Simulation summary

At the PBE level, rubidium nickel phosphide (RbNi2P) (Pmmn) shows a volume per atom of 20.7 A^3/atom.
At the r²SCAN level, scandium nickel arsenide (ScNi2As) (P6_3/mmc) shows a volume per atom of 14.0 A^3/atom.